Computed values

| Compound | System | Theory | Remark | Result |
|---|---|---|---|---|
| rearranged form of bare β-Si3N4(0001), after replacing 2 N by 3 O at 2.7 places per nm² | reaction 2 N(surface) + 3 H2O(g) → 3 O(surface) + 2 NH3(g), 1.50 nm² supercell | HSE06//r2SCAN+rVV10 | not checked against measurements; a rebuilt layer, which a real surface needn't reach; its edge-sharing tetrahedra may be unusually reactive | mean reaction energy (from zero up to this coverage) -5.29 eV; mean reaction energy (from 2.0 per nm² up to this coverage) -4.72 eV |
| hydroxylated monoclinic HfO2(-111), with 2.3 terminal OH and 2.3 bridging OH per nm², after replacing 4.6 OH per nm² by Br | reaction OH(surface) + HBr(g) → Br(surface) + H2O(g), 1.31 nm² cell | HSE06//r2SCAN+rVV10 | not checked against measurements | mean reaction energy (from zero up to this coverage) -0.26 eV; mean reaction energy (from 3.1 per nm² up to this coverage) 0.08 eV |
| Al(111) slab, initially bare, with H surface coverage of 3.6 atoms per square nanometre | reaction 1/2 H2(g) → H(surface), 0.83 nm² supercell | r2SCAN+rVV10 | this method missed its lab check | mean reaction energy (from zero up to this coverage) 0.22 eV; mean reaction energy (from 1.2 per nm² up to this coverage) 0.24 eV |
| initially bare Si0.5Ge0.5(100), with buckled dimers (p(2×2)), after adsorbing 4.9 F per nm² | reaction 1/2 F2(g) → F(surface), 1.23 nm² supercell | r2SCAN+rVV10 | this method missed its lab check on metals; a rebuilt layer, which a real surface needn't reach; one random arrangement of the alloy | mean reaction energy (from zero up to this coverage) -4.49 eV; mean reaction energy (from 3.3 per nm² up to this coverage) -4.12 eV |
| Cu(110) slab, initially bare, with O surface coverage of 5.6 atoms per square nanometre | reaction 1/2 O2(g) → O(surface), 0.72 nm² supercell | RPBE//r2SCAN+rVV10 | r2SCAN+rVV10 missed its lab check; a rebuilt layer, which a real surface needn't reach | mean reaction energy (from zero up to this coverage) -1.51 eV; mean reaction energy (from 2.8 per nm² up to this coverage) -1.60 eV |
| TiN(111), with a full layer of O in the places of the next N, after adsorbing 6.5 F per nm² | reaction 1/2 F2(g) → F(surface), 0.93 nm² supercell | r2SCAN+rVV10 | not checked against measurements; a rebuilt layer, which a real surface needn't reach | mean reaction energy (from zero up to this coverage) -3.81 eV; mean reaction energy (from 3.2 per nm² up to this coverage) -3.46 eV |
| initially bare NiAl(110), after adsorbing 26.0 F per nm² | reaction F(g) → F(surface), 0.92 nm² cell | rev-vdW-DF2//r2SCAN+rVV10 | r2SCAN+rVV10 missed its lab check; a rebuilt layer, which a real surface needn't reach | mean reaction energy (from zero up to this coverage) -5.42 eV |
| Rh(100) slab, initially bare, with O surface coverage of 3.5 atoms per square nanometre | reaction O(g) → O(surface), 1.15 nm² supercell | r2SCAN+rVV10 | this method missed its lab check; its electronic state is in doubt | mean reaction energy (from zero up to this coverage) -5.17 eV |